Compound	Symmetry	Case	Method	Remark	Mean electron effective mass [electron masses]
double perovskite TaLa$_2$NaO$_6$	-	+3% shear, axes [010] and [001]	PBEsol	doubtful	2.46
Cs2SnCl5Br	I4mm	-	r2SCAN	-	0.57